Computed values

compound  space group  theory  calculated direct gap Eg,dir [eV]
LiTiPtIn  F-43m  DFT-HSE06  1.937